First-principles data

[r2SCAN+rVV10] slab model of the antipolar orthorhombic Pbca ZrO2 (100) surface (free-standing, 6 cation layers), indexed on a 10.1 × 5.3 × 5.1 Å cell, with 1 × (O replaced by NH) on each face per 27 Å² cell (remark: not checked against measurements; the bare film is only metastable; sensitive to the arrangement of H): ΔIP vs. bare film (bulk VBM reference, mean of both surfaces) = -0.84 eV
[one-shot HSE06 on r2SCAN+rVV10 orbitals and geometries] freestanding (101)-oriented Hf0.5Zr0.5O2 thin film 8 cation layers thick, cut from the ferroelectric orthorhombic Pca2_1 phase, polar axis c, Hf and Zr in alternate planes, with 3 × (O replaced by 2 F) on each face per 37 Å² cell (remark: not checked against measurements; the bare film is only metastable; it may have no barrier to the lower form; only metastable): ΔIP vs. bare film (bulk VBM reference, mean of both surfaces) = 2.91 eV
[r2SCAN+rVV10] freestanding (010)-oriented HfO2 thin film 4 cation layers thick, cut from the ferroelectric orthorhombic Pca2_1 phase, polar axis c, with 2 H2O taken up on each face per 26 Å² cell (remark: not checked against measurements; the bare film is only metastable; sensitive to the arrangement of H): ΔIP vs. bare film (bulk VBM reference, mean of both surfaces) = -0.59 eV